Simulation summary

BaCaSrFeO6 (space group I-4) was studied in vdW-DF (remark: doubtful: it includes the strain energy of another functional's geometry), where its enthalpy of mixing ΔH_mix from the I4/m end members Ba2SrFeO6 and Ca2SrFeO6 equals 17.02 meV/atom.